When a neutral oxygen monovacancy (2-fold site) in beta-Mn₂V₂O₇ (33-atom simulation cell) is calculated with DFT-PBE, the total magnetization of the cell is 32 Bohr magnetons and the maximum site-projected spin moment is 3.766 Bohr magnetons.
We ran DFT-PBE on Ag substituting for Zn in zinc blende ZnS (space group F-43m) (25% Ag) (remark: doubtful) and found that its total magnetization of the cell is 0.312 Bohr magnetons and its maximum site-projected spin moment is 0.065 Bohr magnetons.
We ran DFT (r2SCAN) on Sb substituting for Te (next to 3 Cd and 1 Mn) in Cd3MnTe4 (space group Pmm2) (1 in 16) and found that its total magnetization of the cell is 1 Bohr magnetons and its maximum site-projected spin moment is 4.390 Bohr magnetons.
When a neutral zirconium monovacancy in Ba₂ZrSnO₆ (space group Fm-3m) (40-atom simulation cell) is calculated with DFT-PBEsol (remark: doubtful: the moment doesn't fit the electron count, so bands are partly filled on this k-mesh), the total magnetization of the cell is 3.336 Bohr magnetons and the maximum site-projected spin moment is 0.310 Bohr magnetons.
We ran DFT (r2SCAN) on a neutral magnesium monovacancy in magnesite (MgCO₃) (space group R-3c) (40-atom simulation cell) and found that its total magnetization of the cell is 2 Bohr magnetons and its maximum site-projected spin moment is 0.158 Bohr magnetons.
When a neutral gallium monovacancy in InGaSSe (space group P-6m2) (32-atom simulation cell) is calculated with DFT (LDA) (remark: doubtful), the total magnetization of the cell is 0.009 Bohr magnetons and the maximum site-projected spin moment is 0.001 Bohr magnetons.
When oxygen incorporated on the nitrogen sublattice (next to 6 Sc) in Y₂Sc₃N₅ (space group I4/mmm) (20% O substitution) is calculated with vdW-DF-cx (remark: doubtful), the total magnetization of the cell is 0.078 Bohr magnetons and the maximum site-projected spin moment is 0.053 Bohr magnetons.
When indium incorporated on the cadmium sublattice in α-CdSO₄ (space group Pmn2₁) (on 1 of 4 sublattice sites) is calculated with DFT (r2SCAN) (remark: doubtful), the total magnetization of the cell is 0.333 Bohr magnetons and the maximum site-projected spin moment is 0.084 Bohr magnetons.
We ran WC on silicon incorporated on the nitrogen sublattice in Li₅NCl₂ (space group R-3m) (on 1 of 4 sublattice sites) (remark: doubtful: the moment doesn't fit the electron count, so bands are partly filled on this k-mesh) and found that its total magnetization of the cell is 0.778 Bohr magnetons and its maximum site-projected spin moment is 0.290 Bohr magnetons.
When Pb substituting for In (next to 1 In and 3 Te) in In3GaTe2Se2 (space group P3m1) (1 in 12) is calculated with r2SCAN+D3(BJ) (remark: doubtful: the moment doesn't fit the electron count, so bands are partly filled on this k-mesh), the total magnetization of the cell is 0.744 Bohr magnetons and the maximum site-projected spin moment is 0.091 Bohr magnetons.
When Ba substituting for K in Rb2KFeF6 (space group Fm-3m) (1 in 4) is calculated with DFT-PBEsol, the total magnetization of the cell is 19 Bohr magnetons and the maximum site-projected spin moment is 3.797 Bohr magnetons.
We ran DFT-PBEsol on a neutral aluminum monovacancy in ordered Ga₀.₅Al₀.₅As (space group P3m1) (biaxially strained by -0.8% in the (0001) plane, cell of 36 atoms) (remark: doubtful) and found that its total magnetization of the cell is 0.182 Bohr magnetons and its maximum site-projected spin moment is 0.021 Bohr magnetons.